Computed values

[PBEsol] O diffusing along the (10-12)[1-210] STGB of hcp Ti (remark: the same calculation in r2SCAN missed its lab check; not relaxed in its magnetic state): energy of the O interstitial relative to the lowest-energy O configuration there = 0.00 eV